Simulation summary

* Sc2AlGaN4 in P3m1: MACE-MPA-0 (machine-learned potential) average volume per atom 12.7 Å3/atom